DFT results

[HSE06 hybrid DFT] HfO₂/SiO₂ (Al-doped) on Si(001), O atom (bonded to 2 Si at 1.63 to 1.64 Å with an angle of 119°; 2.4 Å into the amorphous SiO2 from the SiO2/HfO2 interface nearest the channel's lower face) in a stack (remark: one small model of the interface): ground-state intrinsic atomic orbital charge q_IAO of O = -0.91 e
[HSE06 hybrid DFT] SiO₂/Si(001) structure after nitridation, O atom (bonded to 2 Si at 1.61 to 1.62 Å with an angle of 158°; 3.3 Å from the defect's centre; 0.7 Å into the amorphous SiO2 from the interface) at an N dangling bond (backed by two Si) with O in place of the N (charge 0; 1.9 Å into the amorphous SiO2 from the interface) in a stack (remark: one small model of the interface): ground-state intrinsic atomic orbital charge q_IAO of O = -0.90 e